DFT results

Crystal	Space group	Case	Method	Remark	Result
CaBi2O6	P42/mnm, #136	neutral H in an interstitial position, 36-site supercell, all Δμ = 0 relative to the elemental phases	r²SCAN-L	doubtful: it includes the strain energy of another functional's geometry	defect formation enthalpy ΔHf -1.50 eV
NbCu2	-	film with its surfaces parallel to the (110) planes, film thickness ~10 Å, {100}-oriented with respect to the parent cubic axes, Co in place of the outermost Cu	r2SCAN	-	mean density of states in a window of roughly ±0.2 eV centred on EF 0.864 states/eV per atom
Sc4ZrCu5	P4/mmm, #123	-	HSE06	-	mean density of states in a window of roughly ±0.2 eV centred on EF 0.607 states/eV per atom
Ti2Cr	I4/mmm, #139	-	PBEsol	-	softest optical mode frequency at q = 0 (negative if unstable) 153.7 cm^-1